| formula | symmetry | system | theory | remark | result |
|---|---|---|---|---|---|
| Sc₂BaSnO₆ | R3, No. 146 | - | DFT-LDA | - | average electron effective mass 0.53 m_0 |
| Lu₂Si₂O₇ | Fd3̄m, No. 227 | - | GGA-PBEsol | - | enthalpy of formation -3.21 eV/atom |
| CaMnF6 | R-3 | -4.5% uniaxial strain along [0001] | GGA-PBEsol | - | calculated band gap Eg 2.42 eV |
| CdTiTeO₆ | P312, No. 149 | - | r2SCAN+rVV10 | doubtful | direction-averaged hole mass mh (harmonic mean) 1.831 m_0 |
| ErTlSe₂ | R3̄m, No. 166 | - | GGA-PBEsol | - | atomic volume 27.3 Å³/atom |
| Sc2S2Te | Immm | +1.5% biaxial strain in the (100) plane | evGW0@PBEsol | - | calculated direct band gap 2.703 eV |
| TiNbRu₂ | P4/mmm, No. 123 | - | HSE | - | atomic volume 14.9 Å³/atom |
| Hf₃TaCN₃ | Pm3̄m, No. 221 | - | GGA-PBEsol | - | incompressibility 298 GPa |
| ordered Ta₀.₇₅Nb₀.₂₅CoSi | P4̄3m, No. 215 | - | GAM | - | polycrystalline shear wave velocity 3.680 km/s; Debye temperature (elastic) 500.0 K |
| BiRhI6 | C2 | -1.5% uniaxial strain along [100] | rVV10 | - | lowest optical phonon frequency at Γ (imaginary shown as negative) 20.96 cm-1 |
| Ta₂BeCo₃ | R3̄m, No. 166 | in the Ta₂BeNb₃ lattice | GGA-PBEsol | - | near-Fermi-level density of states (DOS, window half-width ≈ 0.2 eV) 1.853 states/eV per atom; spin polarisation of the electronic states near the Fermi level -20.69 %; largest atomic spin magnetic moment 1.506 μB |
| FeCo₄ | R3̄m, No. 166 | in the IrCo₄ lattice | HSE | - | near-Fermi-level density of states (DOS, window half-width ≈ 0.2 eV) 0.433 states/eV per atom; spin polarisation of the electronic states near the Fermi level -50.11 %; largest atomic spin magnetic moment 3.371 μB |